Simulation summary

According to r²SCAN, an O atom (bonded to 2 In and 1 Ga at 1.83 to 2.18 Å) in amorphous InGaZnO4 of low density (5.24 g/cm³) (defect-free, quenched sample 5) (remark: such values missed their lab check; a learned potential made the glass) has a C_Q(¹⁷O) of 5.76 MHz and an asymmetry parameter of the nuclear quadrupole interaction of 0.32.